DFT results

Calculations on a free-standing (001) film of 6 cation layers cut from polar orthorhombic (Pca21) Hf0.5Zr0.5O2 (polar axis c, Hf and Zr in alternate planes, 1×2 cell, with 2 × (OH⁻ added on the positive face and H⁺ added on the negative face), doped with 2 Lu for Hf and 1 O vacancy per 53 Å² cell, dopants in the outermost cation layer at the polarization's negative face) with one-shot HSE06 on r2SCAN+rVV10 orbitals and geometries (remark: the same calculation in r2SCAN+rVV10 missed its lab check; includes a rearrangement of a face with the dopants in the middle) yield a segregation energy from the film's middle (negative if favorable) of -0.148 eV per Lu.